DFT results

According to DFT-r2SCAN, Sn2HfTiO6 (Amm2) has a formation energy per atom of -2.6 eV atom⁻¹.